Formula & Space group & System & Method & Result \\
\hline
ordered Cd$_{0.5}$Zn$_{0.5}$S$_{0.5}$Se$_{0.5}$ & Pmm2 & +1.6% uniaxial strain along [001], other dimensions held & Stillinger-Weber (force field) & strain energy 1.988 meV per atom; uniaxial stress (+ tensile, − compressive) 1.673 GPa \\
ZrSnS$_{2}$Se$_{2}$ & - & two-dimensional crystal, -1% biaxial strain in its plane & DFT-PBE & strain energy 2.072 meV per atom; mean in-plane 2D stress (positive = tensile) -0.739 N/m \\
ordered Ga$_{1.5}$Al$_{0.5}$O$_{3}$ & Cm & -0.5% biaxial strain in the (010) plane & GFN1-xTB (tight binding) & strain energy 0.430 meV per atom; average in-plane normal stress (+ tensile, − compressive) -1.251 GPa \\
ordered Al$_{2}$Mg$_{0.5}$Zn$_{0.5}$O$_{4}$ & F-43m & +1% biaxial strain in the (111) plane & SevenNet-l3i5 (machine-learned potential) & strain energy 2.432 meV per atom; average in-plane normal stress (+ tensile, − compressive) 3.934 GPa \\